formula & space group & system & method & remark & E$_{surf}$ [J m⁻²] \\
\hline
monoclinic Sc$_4$NS(010) surface & C2/m & d$_{slab}$ = 6.7 Å & BEEF-vdW & doubtful: it includes the strain energy of another functional's geometry & 1.43 \\
V2PdAgS4 & P-3m1 & (11-20) surface, 6.2 Å film & DFT-r2SCAN & - & 1.06 \\
tetragonal La$_2$Cu$_2$Ga(101) surface & P4/mbm & d$_{slab}$ = 5.2 Å & r2SCAN+D4 & - & 1.07 \\
tetragonal tin arsenide(100) surface & I4mm & d$_{slab}$ = 9.9 Å & r2SCAN+rVV10 & doubtful: it includes the strain energy of another functional's geometry & 0.75 \\
orthorhombic TiPtSi$_2$(010) surface & Pmn2$_1$ & d$_{slab}$ = 5.6 Å & DFT-PBEsol & - & 1.62 \\
orthorhombic Mg$_2$TaN$_3$(100) surface & Cmc2$_1$ & d$_{slab}$ = 5.1 Å & DFT-r2SCAN & - & 1.36 \\
tetragonal SrPdMnGe$_2$(100) surface & I$\bar{4}$m2 & d$_{slab}$ = 4.3 Å & DFT-PBEsol & - & 1.19 \\
W7Co6 & R-3m & (10-11) surface, 4.1 Å film & DFT-PBEsol & - & 3.70 \\